Crystal & Space group & Method & Mean ε2 over 800–2500 nm (interband only, no Drude term) \\
\hline
Ti2Ga3 & Fdd2 & DFT (r2SCAN) & 31 \\
YCu₄P₂ & No. 136 & DFT (r2SCAN) & 14 \\
Pd₆GaBi & No. 123 & DFT (r2SCAN) & 45 \\
CaCrC & P4/nmm & r2SCAN+rVV10 & 25 \\
Zr₅BSb₃ & No. 193 & DFT (r2SCAN) & 40 \\
Sc2SbN & P4/nmm & DFT (r2SCAN) & 14 \\
Ta₅GaB₂ & No. 140 & DFT (r2SCAN) & 33 \\
Y₂RhSi₃ & No. 191 & DFT (r2SCAN) & 19 \\
LaSc₂Pd₄Al & No. 166 & DFT (r2SCAN) & 49 \\
Ca4Pd & I41/amd & DFT (r2SCAN) & 33 \\
Zr₃Sn₂ & No. 127 & DFT (r2SCAN) & 27 \\
La₂NiAl₆Si₄ & No. 166 & DFT (r2SCAN) & 20 \\
Ba3Ga3Ge2 & Cmcm & DFT (r2SCAN) & 19 \\
Hf₄AlC₂S & No. 187 & DFT (r2SCAN) & 29 \\
Ta₆W₅Rh & No. 71 & DFT (r2SCAN) & 51 \\
ordered W₀.₁Mo₀.₉ & No. 123 & DFT (r2SCAN) & 20 \\